Computed values

According to r2SCAN meta-GGA, the (001) surface of LiAl2PS2 [I-4m2] has a surface energy per unit area of 0.55 J/m2.
According to r2SCAN meta-GGA, the (321) surface of Ca7YPd8 [Pm-3m] has a surface energy per unit area of 0.87 J/m2.
According to r²SCAN+U, rhombohedral RbFeF6(11-20) [R-3] has a surface energy per unit area of 0.12 J/m2.
According to r2SCAN meta-GGA, cubic Sr4Ga10Sn13(110) [I-43m] (remark: perhaps lowered by a distortion) has a surface energy per unit area of 0.57 J/m2.